First-principles data

HSE06 run on S4 Ti5 (space group I4/m) (remark: doubtful: it includes the strain energy of another functional's geometry) finished: formation energy = -1.38 eV per atom
rSCAN run on Al3 As1 Ga2 P4 (space group Imm2) (remark: doubtful: it includes the strain energy of another functional's geometry) finished: formation energy = -0.64 eV per atom
PBEsol run on Ag1 Ca1 Ge1 Ni1 (space group P4/nmm) finished: formation energy = -0.36 eV per atom
HSE06 run on Zr2Pd2InBi (space group I-42d) finished: formation energy = -0.79 eV per atom
SOGGA run on IrAu2Zn6 (space group C2/m) (remark: doubtful: it includes the strain energy of another functional's geometry) finished: formation energy = -0.21 eV per atom
r2SCAN run on Bi2 Ti1 Zr6 (space group P-62m) finished: formation energy = -0.30 eV per atom
TM run on Bi4 I2 O8 Sc1 Yb1 (space group I4/mmm) (remark: doubtful: it includes the strain energy of another functional's geometry) finished: formation energy = -1.89 eV per atom
rev-vdW-DF2 run on Mo2 Se3 Te3 Ti1 (space group Cm) finished: formation energy = -0.56 eV per atom
r2SCAN run on As2 Fe1 P2 Ru3 Y2 (space group C2) finished: formation energy = -0.89 eV per atom
MACE-MPA-0 (machine-learned potential) run on InGaLu2O6 (space group C2/m) finished: formation energy = -2.77 eV per atom
r2SCAN run on As2 La5 S1 Sc1 (space group Cm) finished: formation energy = -1.21 eV per atom
rVV10 run on ScBi2SbSe6 (space group Cm), sheet, 1 layer finished: formation energy = -0.59 eV per atom